Computed values

Task: estimate the DFT (PBE) result for the (110) surface plane of B3 zinc oxide (9.8 Å film).
Answer: avg. NN distance rNN 1.949 Å, film thickness measured between the outermost atomic centers 8.203 Å and minimum distance between any two atoms 1.876 Å

Q: What does MACE-MPA-0 (machine-learned potential) give for ordered ScTa0.5Nb0.5O4 (C2)?
A: The volume per atom is 11.4 Å³ per atom.

Task: estimate the DFT (PBE) result for the (010) surface plane of ordered Co2Hf0.5Zr0.5Si2 (C2/m) (5.6 Å film).
Answer: avg. NN distance rNN 2.335 Å, film thickness measured between the outermost atomic centers 4.050 Å and minimum distance between any two atoms 2.182 Å

Q: What does DFT (PBEsol) give for the (10-10) surface plane of hexagonal Laves phase HfCr2 (13.0 Å film)?
A: The electronic density of states near the Fermi level (within about 0.2 eV) is 1.020 states/eV per atom.